First-principles data

## Sc2RuAl3 in R-3m
DFT-r2SCAN results
shear modulus: 78.3 GPa
Young's modulus: 193 GPa
Poisson ratio: 0.23
density: 4.40 g/cm³
hydrostatic bulk modulus: 121 GPa
universal anisotropy index: 0.19

## C3H4N6O in P21/c
r2SCAN+rVV10 results
shear modulus: 6.9 GPa
Young's modulus: 18.0 GPa
Poisson ratio: 0.31
density: 1.75 g/cm³
hydrostatic bulk modulus: 15.4 GPa
universal anisotropy index: 1.3

## Ti2Fe3Sn in P63/mmc
DFT-r2SCAN results
shear modulus: 64.3 GPa
Young's modulus: 165 GPa
Poisson ratio: 0.28
density: 7.09 g/cm³
hydrostatic bulk modulus: 123 GPa
universal anisotropy index: 0.58

## Cr2VO5 in I4_1/amd
r2SCAN+U results
shear modulus: 74.8 GPa
Young's modulus: 197 GPa
Poisson ratio: 0.32
density: 4.11 g/cm³
hydrostatic bulk modulus: 176 GPa
universal anisotropy index: 0.26

## Sc3CoAg2 in Cmmm
DFT-r2SCAN results
shear modulus: 37.4 GPa
Young's modulus: 98.7 GPa
Poisson ratio: 0.32
density: 6.11 g/cm³
hydrostatic bulk modulus: 90.9 GPa
universal anisotropy index: 0.24

## AgAu2 in I4/mmm
DFT-r2SCAN results
shear modulus: 25.4 GPa
Young's modulus: 71.7 GPa
Poisson ratio: 0.41
density: 15.9 g/cm³
hydrostatic bulk modulus: 137 GPa
universal anisotropy index: 0.90

## Mg2Cu2Zn in C2/c
DFT-r2SCAN results
shear modulus: 32.8 GPa
Young's modulus: 85.8 GPa
Poisson ratio: 0.31
density: 5.11 g/cm³
hydrostatic bulk modulus: 73.3 GPa
universal anisotropy index: 0.61

## BaAu3Al2 in Cmcm
DFT-r2SCAN results
shear modulus: 29.5 GPa
Young's modulus: 78.9 GPa
Poisson ratio: 0.34
density: 9.96 g/cm³
hydrostatic bulk modulus: 80.7 GPa
universal anisotropy index: 0.44